DFT results

* monoclinic Cs2HfTe3 (P21/c, #14), elements: metals: r2SCAN+rVV10 energy of the cheapest swap of two unlike atoms 1.93 eV
* trigonal Ba2ThSn2P4 (P-3m1, #164), elements: metals: r2SCAN+rVV10 energy of the cheapest swap of two unlike atoms 1.07 eV